First-principles data

According to GGA-PBEsol, a (100)-cut slab of rubidium copper fluoride (RbCuF3) (thickness ≈ 12 Å, Cl substituted for the outermost F) has a mean nearest-neighbor separation of 2.127 Å, an out-of-plane distance between the outermost atoms of 12.48 Å and a substituent–host nearest-neighbor distance in the film of 2.138 Å.

According to r²SCAN, the (11-20) surface of Mg4IrRhGe2 (space group P-6m2) (8.5 Å film) has a mean nearest-neighbor separation of 2.590 Å, a z_max − z_min of the slab's atomic positions of 6.746 Å and a smallest interatomic separation of 2.336 Å.